First-principles data

Q: What does DFT-r2SCAN give for neutral C on the N site (C(N)) (site 1 of 2) in Zr8Ge2C3N3 (P-3m1) (vs. pure elements, 48 atoms/cell)?
A: The formation energy E_f is 1.4 eV.

Task: estimate the DFT-HSE06 result for a neutral Pb monovacancy (V(Pb)) (next to 1 S and 3 Te) in Pb3Cd5S6Te2 (Cm) (vs. pure elements, 32 atoms/cell).
Answer: formation energy E_f 1.2 eV

Task: estimate the MACE-MPA-0 (machine-learned potential) result for a neutral Al monovacancy (V(Al)) (site 2 of 4) in Al8PAs7 (R3) (vs. pure elements, 64 atoms/cell).
Answer: formation energy E_f 2.5 eV

Q: What does r2SCAN+rVV10 give for a neutral Sb monovacancy (V(Sb)) (site 5 of 6) in InAl5Sb6 (Pm) (vs. pure elements, 24 atoms/cell) (remark: doubtful: it includes the strain energy of another functional's geometry)?
A: The formation energy E_f is 3.8 eV.

Task: estimate the SevenNet-0 (machine-learned potential) result for a neutral O interstitial in Hf5S2Se6Te2 (P3m1) (45-atom cell, from the pure elements) (remark: doubtful: it includes the strain energy of another functional's geometry).
Answer: formation energy E_f -2.9 eV

Q: What does SevenNet-0 (machine-learned potential) give for a neutral In vacancy in In4GaNAs4 (I-4) (30-atom cell, from the pure elements)?
A: The formation energy E_f is 1.7 eV.

Task: estimate the DFT (LDA) result for a neutral native Y interstitial (Y(i)) in CaYSeS (R3m) (vs. pure elements, 28 atoms/cell) (remark: doubtful: it includes the strain energy of another functional's geometry).
Answer: formation energy E_f 4.1 eV

Task: estimate the DFT-HSE06 result for a neutral Hf-on-Ni antisite in HfNiGe2 (P4/nmm) (32-atom cell, from the pure elements) (remark: doubtful: it includes the strain energy of another functional's geometry).
Answer: formation energy E_f 1.1 eV

Task: estimate the DFT-PBEsol result for a neutral Ba monovacancy (V(Ba)) in BaFe2C2 (I4/mmm) (vs. pure elements, 25 atoms/cell).
Answer: formation energy E_f 1.7 eV

Task: estimate the DFT-PBEsol result for a neutral Bi vacancy in Cs4Ag2PBi (Amm2) (32-atom cell, from the pure elements).
Answer: formation energy E_f 2.7 eV

Task: estimate the r2SCAN+rVV10 result for a neutral Se monovacancy (V(Se)) (next to 2 Cd, 2 Pb and 2 Sn) in Pb3CdSn2Se6 (P1) (vs. pure elements, 24 atoms/cell).
Answer: formation energy E_f 2.4 eV

Q: What does DFT-r2SCAN give for neutral Pt on the Bi site (Pt(Bi)) in Sr6PtBi2 (P-62m) (vs. pure elements, 27 atoms/cell)?
A: The formation energy E_f is 1.1 eV.